Computed values

## surface reaction Al(CH<sub>3</sub>)I_ads → AlI_ads + CH<sub>3</sub>_ads over Mo(111)
harmonic transition-state theory on r2SCAN+rVV10//rev-vdW-DF2 results
remark: the same calculation in rev-vdW-DF2 missed its lab check on barriers
log10 k<sub>fwd</sub> (s⁻¹) at 200 °C: 8.7
log10 k<sub>fwd</sub> (s⁻¹) at 300 °C: 9.6
log10 k<sub>fwd</sub> (s⁻¹) at 400 °C: 10.1
log10 of the reverse rate coefficient in s⁻¹ per surface site at 300 °C, for unit coverages of the reacting species: 8.4

## a 3-atom Cu cluster on TiN(111), with a full layer of O in the places of the next N, and H on one O in three, lowest flat-lying form
r2SCAN+rVV10 results
remark: an idealized termination
min. d(Cu–Cu), intracluster: 2.42 Å
distance to the nearest surface O atom: 2.12 Å
net Bader charge of the cluster: 0.80 e
cluster net spin magnetic moment from Hirshfeld analysis: 0.0 μ_B
energy to detach the cluster from the support with its shape held frozen (positive if bound): 2.30 eV

## Al<sub>2</sub>Au (Fm-3m, no. 225), Cl interstitial, p(Cl<sub>2</sub>) = 1 bar, compound formation neglected
r²SCAN results
remark: not checked against measurements
log10 of the equilibrium concentration of dissolved Cl in atoms per host atom at 100 °C: -33.9
log10 of the equilibrium concentration of dissolved Cl in atoms per host atom at 400 °C: -20.2
log10 of the equilibrium concentration of dissolved Cl in atoms per host atom at 800 °C: -13.8

## gas-phase dissociative electron attachment e⁻ + BCl3(NHMe2) → BCl3⁻ + HNMe2
CCSD(T)//ωB97X-D3(BJ) results
remark: not checked against measurements
thermochemical onset at 0 K: 0.93 eV

## gaseous MoCl2(OMe), name: dichloro(methoxo)molybdenum
binary-encounter-Bethe (BEB) theory on Hartree-Fock orbitals with an ωB97M-V threshold results
remark: not checked against measurements; Hartree-Fock's electronic state may differ from DFT's
ionization rate constant K<sub>iz</sub> for Maxwellian electrons at T<sub>e</sub> = 2 eV: 2.7e-16 m³/s
ionization rate constant K<sub>iz</sub> for Maxwellian electrons at T<sub>e</sub> = 3 eV: 2.4e-15 m³/s
ionization rate constant K<sub>iz</sub> for Maxwellian electrons at T<sub>e</sub> = 5 eV: 1.7e-14 m³/s
ionization rate constant K<sub>iz</sub> for Maxwellian electrons at T<sub>e</sub> = 10 eV: 9.4e-14 m³/s

## low-density non-crystalline InGaZnO<sub>4</sub> (mass density 5.24 g/cm³), O atom (bonded to 3 In and 1 Zn; 2.54 Å from the defect) at an O vacancy (charge 0; the missing O was bonded to 2 In and 2 Zn; nearest metals In at 1.7 Å, Zn at 1.9 Å, In at 2.1 Å, Zn at 2.1 Å and Ga at 3.4 Å)
LAK on r2SCAN geometries results
remark: such values missed their lab check; a learned potential made the glass
electric quadrupole coupling constant C_Q of the O-17 nucleus: 2.18 MHz

## conversion of the ring species cyclo[CH(O)CH<sub>2</sub>CH<sub>2</sub>CHCHCH]* to cyclo[CH(O)CH<sub>2</sub>CHCHCHCH]* with release of H* onto Rh(111)
rev-vdW-DF2 results
C-H bond length in the transition state (breaking bond): 1.40 Å
magnitude of the imaginary vibrational wavenumber at the saddle point, slab kept rigid: 528 cm^-1
net Bader charge on the adsorbate in the activated complex: -0.49 e
ZPE(TS) − ZPE(reactant state): -0.15 eV

## gaseous FeI2, name: iron diiodide
ωB97M-V//ωB97X-D3(BJ) results
remark: not checked against measurements; unsure, as CCSD(T) disagrees; a ground state's spin is unsure
AIE: 9.54 eV

## [Fe(H<sub>2</sub>O)<sub>6</sub>]^3+ + CN^- <=> [Fe(CN)(H<sub>2</sub>O)<sub>5</sub>]^2+ + H<sub>2</sub>O (aqueous), ligand, in any protonation state: cyanide
ωB97M-V/C-PCM//B3LYP-D4 with no outer waters results
remark: the same calculation in ωB97M-V/SMD missed its lab check
log10 of the stability constant at 25 °C: 15.3

## H-terminated Si(100)-(2×1), one H per surface dimer atom, reaction Si-H* + TiI4 → Si-I* + TiHI3, A = 1.18 nm² per cell
r2SCAN+rVV10 results
remark: not checked against measurements
final-state energy with products adsorbed, relative to reactants at infinite separation: 0.22 eV
energy of the separated products relative to the separated reactants: 0.93 eV
energy required to desorb the gaseous product: 0.71 eV

## SiO<sub>2</sub>(101) surface (α-cristobalite) bearing 4.9 OH/nm² as single silanols, reaction O-H* + MgCp2 → O-Mg(C5H5)* + CpH (first ligand exchange), A = 1.63 nm² per surface cell
rev-vdW-DF2//r2SCAN+rVV10 results
remark: not checked against measurements
adsorption energy before reaction (negative if bound): -0.73 eV
overall reaction energy, from separated reactants to separated products: -0.40 eV
reaction energy from separated reactants to separated products, best site found: -0.86 eV
energy of reaction from isolated reactants to adsorbed products, before any product desorbs: -0.98 eV
energy of desorption of the gaseous product: 0.58 eV

## the aqueous cleavage of the Ga-N bond of [Ga(OH)3-NH2]⁻ (a cluster model of GaN in an alkali) by HF, 3 further explicit waters, etchant at 1 mol/L, a path on which the metal first binds the new group
LC-ωPBE-D3(BJ)/SMD//B3LYP-D4 results
remark: this method missed its lab check; includes the metal's uptake of water; the metal may hold too few waters
G(reactant complex) − G(separated reactants) at 25 °C: -63.2 kJ/mol
Gibbs energy of activation Δ‡G for TS1 measured from the isolated reactants (formation of the Ga-F bond, 25 °C): -48.9 kJ/mol
free energy at 25 °C of the intermediate with the bond unbroken and a new non-aqua ligand on the metal centre, relative to the isolated reactants: -74.4 kJ/mol
G(TS2) − G(separated reactants) for the Ga–N bond-breaking step at 25 °C: -56.1 kJ/mol
Gibbs free energy of the product complex relative to the separated reactants at 25 °C: -62.2 kJ/mol

## amorphous In-Ga mixed oxide with a molar In-to-Ga ratio of 1:1, In atom (bonded to 6 O; 3.30 Å from the defect) at interstitial H (charge -1; as a hydroxyl; nearest metals Ga at 2.5 Å, In at 2.6 Å, In at 2.8 Å, In at 2.9 Å and In at 3.0 Å)
LAK on r2SCAN geometries results
remark: such values missed their lab check, which had only other elements; a learned potential made the glass; metals trap two of the electrons, and in HSE06 such forms are almost never as stable as charge +1; includes a lasting rearrangement of the glass
¹¹⁵In nuclear quadrupole coupling constant (C_Q): -92 MHz

## BuPO3H2 adsorbed on Ru(0001), with a quarter layer of O in hcp hollows (2×2), coverage 0.57 per nm², intact
r2SCAN+rVV10 results
adsorbate net charge from Bader analysis: 0.07 e
change in work function on adsorption (ΔΦ): -0.52 eV

## amorphous indium gallium zinc oxide with an atomic ratio of In:Ga:Zn = 1:3:6, O atom (bonded to 2 Ga and 2 Zn at 1.85 to 2.16 Å), quenched sample no. 3, free of defects
HSE06 on r2SCAN geometries results
remark: such values missed their lab check; a learned potential made the glass
electric quadrupole coupling constant C_Q of the O-17 nucleus: 3.88 MHz

## diffusion of the Al vacancy along the Σ3 (112)[1-10] symmetric tilt grain boundary in CsCl-type RhAl
RPBE results
remark: not checked against measurements
migration energy along [1-10]: 1.58 eV
migration energy along [11-1]: 2.06 eV
migration barrier along the easiest direction, referenced to bulk: -0.37 eV
migration barrier in the easiest direction minus the bulk's, plus the segregation energy: -0.16 eV

## the reaction AlH3(N(CH3)3)* → AlH2(N(CH3)3)* + H* on Ir(111) precovered with 11.6 F per nm², 1.03 nm² cell
r2SCAN+rVV10//rev-vdW-DF2 results
remark: the same calculation in rev-vdW-DF2 missed its lab check on clean surfaces' barriers; the saddle has no imaginary mode on a rigid slab; the clean surface's value is doubtful
transition-state energy relative to that on the clean surface, both referenced to the gas phase: -2.28 eV

## polar orthorhombic (Pca21) ZrO<sub>2</sub> with Y on 12.5% of the cation sites and compensating vacancies on 3.12% of the O sites, (111) film, 0% biaxial strain, Zr<sub>28</sub>Y<sub>4</sub>O<sub>62</sub> SQS cell, single domain, axis 1 = long axis, axis 3 ∥ P (fluorite reference)
PBEsol results
remark: not checked against measurements; a more distorted form of the stress-free polar phase is lower
C<sub>11</sub>: 327 GPa
C<sub>22</sub>: 351 GPa
C<sub>33</sub>: 363 GPa
C<sub>23</sub>: 129 GPa
C<sub>13</sub>: 115 GPa
C<sub>12</sub>: 138 GPa

## the aqueous cleavage of the Ge-Ge bond of GeH(GeH3)(SiH3)-GeH3 (a cluster model of SiGe) by HF, 3 further explicit waters, etchant at 1 mol/L, direct path with no adduct
PBE0-D3(BJ)/SMD//B3LYP-D4 results
remark: this method missed its lab check
G(reactant complex) − G(separated reactants) at 25 °C: 25.6 kJ/mol
Gibbs energy of activation Δ‡G at 25 °C referenced to the separated reactants (Ge–F bond making, Ge–Ge bond breaking, 4 hydrogen transfers): 170.7 kJ/mol
Gibbs free energy of the product complex relative to the separated reactants at 25 °C: 56.4 kJ/mol

## gas-phase dissociative ionization e⁻ + SnMe(OH) → Sn(OH)⁺ + CH3 + 2 e⁻
r2SCAN-D4//ωB97X-D3(BJ) results
remark: not checked against measurements
thermochemical onset at 0 K: 9.07 eV

## amorphous indium gallium zinc oxide with an atomic ratio of In:Ga:Zn = 1:4:1, In atom (bonded to 5 O at 2.04 to 2.39 Å), quenched sample no. 1, free of defects
r2SCAN with semicore states results
remark: such values missed their lab check, which had only other elements; a learned potential made the glass
¹¹⁵In nuclear quadrupole coupling constant (C_Q): -242 MHz

## CH<sub>3</sub>NH<sub>2</sub>* dissociation into CH<sub>3</sub>* and NH<sub>2</sub>* on the Al/Ni-terminated NiAl(110) surface
optB88-vdW//rev-vdW-DF2 results
remark: the same calculation in rev-vdW-DF2 missed its lab check
E<sub>TS</sub> − E<sub>IS</sub>, with the adsorbed reactant as initial state: 2.11 eV
TS energy vs. gas-phase reactant: 1.00 eV

## GaN, Mn-on-Ga substitution, total magnetization (μB): 2 for q = +2, 3 for q = +1
DD-r2SCAN results
remark: such values missed their lab check
PL FWHM (0 K, electron capture, initial charge +2): 0.53 eV

## Co(tmeda)(CH3)Cl adsorbed on Co(0001), tmeda: tetramethylethylenediamine
rev-vdW-DF2 results
remark: some starts fell apart, so it may be short-lived
intra-adsorbate Co–Cl bond length: 2.32 Å